Computed values

Al3P2Sb (P3m1, No. 156), uniaxial strain ∥ [11-20]: -1.6%; DFT-r2SCAN; strain averaged over the two transverse directions 0.376 %